When AgHfPdPt (I-4m2) is calculated with HSE, the electronic DOS in a window of about ±0.2 eV centered on the Fermi energy is 0.292 states/eV per atom, the ⟨vF⟩ is 6.931 10⁵ m/s, the Voigt–Reuss–Hill shear modulus is 76.52 GPa, the Hill-averaged Young's modulus is 201.4 GPa, the elastic stiffness constant C11 is 237.5 GPa and the elastic stiffness constant C12 is 143.2 GPa.
We ran OFR2 on ordered Ta1.5Nb0.5WAg (Pmm2) (at the lattice parameters of Ta3NbW2Ru2) and found that its electronic DOS in a window of about ±0.2 eV centered on the Fermi energy is 0.830 states/eV per atom.
When Al2BiPTe4 (P2/m) is calculated with LDA, the electronic DOS in a window of about ±0.2 eV centered on the Fermi energy is 0.434 states/eV per atom.
When Zr2SSe2Te (Cm) (-1% uniaxial strain along [010]) is calculated with r²SCAN+D3(BJ), the electronic DOS in a window of about ±0.2 eV centered on the Fermi energy is 0.070 states/eV per atom, the energy difference ΔE with respect to the unstrained lattice is 0.884 meV atom⁻¹ and the uniaxial tensile stress (negative in compression) is -0.992 GPa.
We ran HSE on YCuAs (P-6m2) and found that its electronic DOS in a window of about ±0.2 eV centered on the Fermi energy is 0.384 states/eV per atom and its ⟨vF⟩ is 5.463 10⁵ m/s.
We ran r²SCAN on PtAg3 (C2/m) and found that its electronic DOS in a window of about ±0.2 eV centered on the Fermi energy is 0.321 states/eV per atom and its ⟨vF⟩ is 8.965 10⁵ m/s.
We ran LDA on B2Fe2In (Cmmm) (remark: not the ground state) and found that its electronic DOS in a window of about ±0.2 eV centered on the Fermi energy is 0.721 states/eV per atom, its spin polarization ratio near the Fermi energy is -19.22 % and its largest on-site spin moment is 0.899 Bohr magnetons.
We ran optPBE-vdW on AgCu (R-3m) and found that its electronic DOS in a window of about ±0.2 eV centered on the Fermi energy is 0.294 states/eV per atom, its ⟨vF⟩ is 12.23 10⁵ m/s, its polarization-averaged intraband plasma energy is 8.769 eV, its bare in-plane plasma frequency ωp,ab is 8.812 eV, its unscreened plasma frequency along c is 8.682 eV and its bulk resistivity × MFP, directional mean is 7.971 10⁻¹⁶ Ω m².